First-principles data

| Formula | Space group | System | Functional | Result |
|---|---|---|---|---|
| SnTi3C2Ge2 | Pmm2, orthorhombic | - | DFT-PBEsol | softest optical mode frequency at q = 0 (negative if unstable) -61.45 cm-1 |
| KCuH2 | C2/m, monoclinic | under uniaxial strain of +1% in the [001] direction | DFT-PBEsol | softest optical mode frequency at q = 0 (negative if unstable) 63.71 cm-1; mean high-frequency relative permittivity 4.587; static refractive index n(0) averaged over directions 2.142 |